Computed values

[r2SCAN+rVV10] fluorinated TiO2(anatase)(001), 4.7 nm⁻² terminal F, loaded with 1.6 nm⁻² HF, 1.28 nm² slab cell (remark: a rebuilt layer, which a real surface needn't reach): shift of the vacuum level from the unmodified surface (against the potential deep in the slab) = -0.54 eV
[HSE06//r2SCAN+rVV10] initially bare 4H-SiC(11-20), after adsorbing 11.2 Cl per nm², 1.07 nm² cell (remark: a rebuilt layer, which a real surface needn't reach; r2SCAN+rVV10 missed its lab check on level shifts): shift of the vacuum level from the unmodified surface (against the potential deep in the slab) = 0.13 eV
[rev-vdW-DF2//r2SCAN+rVV10] Ge(100)-(2×1), with one OH and one H on each dimer, and every OH on the same side of the row, after replacing 1.6 OH per nm² by F, 1.28 nm² cell (remark: r2SCAN+rVV10 missed its lab check on level shifts): shift of the vacuum level from the unmodified surface (against the potential deep in the slab) = 0.52 eV
[r2SCAN+rVV10] rearranged, otherwise bare β-Si3N4(0001) slab with H adatoms at an areal density of 4.0 nm⁻², 1.50 nm² slab cell: shift of the vacuum level from the unmodified surface (against the potential deep in the slab) = -0.99 eV
[HSE06//r2SCAN+rVV10] GaN(0001) (initially 0.75 ML NH2 + 0.25 ML NH3 filling the Ga top sites) with 2.9 Cl atoms per nm² in place of NH2, 1.05 nm² slab cell (remark: the polar slab has an unscreened field): shift of the vacuum level from the unmodified surface (against the potential deep in the slab) = 0.74 eV
[r2SCAN+rVV10] hydroxylated monoclinic ZrO2(001) with 7.5×10¹⁴ bridging OH/cm², after adsorbing 1.9×10¹⁴ HF/cm², 1.07 nm² slab cell: shift of the vacuum level from the unmodified surface (against the potential deep in the slab) = -0.12 eV
[RPBE//r2SCAN+rVV10] amorphous HfO2 with 6.7 OH/nm² after adsorption of 1.7 HCl/nm², 1.20 nm² slab cell (remark: a rebuilt layer, which a real surface needn't reach; one patch of a glass that a learned potential made): shift of the vacuum level from the unmodified surface (against the potential deep in the slab) = 0.78 eV
[RPBE//r2SCAN+rVV10] initially clean rutile SnO2(110) with 4.7 O atoms per nm² each replaced by 2 Br atoms, 1.29 nm² slab cell (remark: sensitive to the slab's thickness): shift of the vacuum level from the unmodified surface (against the potential deep in the slab) = -0.76 eV